First-principles data

Calculations on InSb₂ in P6/mmm with DFT (r2SCAN) yield a DOS within ~0.4 eV of EF of 0.503 states/eV per atom.
With GAM, we obtain for a neutral vanadium self-interstitial in Mg₂VIn₃S₈ in R3̄m (28-atom supercell) a DOS within ~0.4 eV of EF of 0.265 states/eV per atom, a degree of spin polarisation around EF of 65.73 %, a net spin magnetization integrated over the cell of 8.199 μ_B and a highest spin moment of any atom of 2.452 μ_B.
Calculations on a Siᵢ⁰ center in Zr₂IrPt₃Si₄ in P4̄m2 (40-atom supercell) with r2SCAN+D3(BJ) yield a DOS within ~0.4 eV of EF of 0.253 states/eV per atom.
Calculations on an Y₃AlN(110) slab in Cmcm (slab thickness = 13.6 Å) with HSEsol yield a DOS within ~0.4 eV of EF of 0.555 states/eV per atom.